DFT results

## rearranged form of amorphous InGaZnO4 with OH, recoil ejection of Ga(OH) from the surface, 16.61 eV of recoil energy imparted along the outward normal to the entire Ga(OH) moiety, attached via 3 Ga–O bonds with its Ga lying 2.48 Å beneath the topmost atom, 1.16 nm² simulation cell, 0 K, single run
r²SCAN molecular dynamics results
remark: may be off, as the trajectory didn't conserve energy well; a learned potential made the glass
normal component of the Ga(OH) kinetic energy after 8.73 fs: 15.32 eV
normal component of the Ga(OH) kinetic energy after 17.73 fs: 12.93 eV
normal component of the Ga(OH) kinetic energy after 28.23 fs: 10.15 eV
normal component of the Ga(OH) kinetic energy after 38.73 fs: 7.84 eV
normal component of the Ga(OH) kinetic energy after 52.23 fs: 5.76 eV
normal component of the Ga(OH) kinetic energy after 65.73 fs: 4.95 eV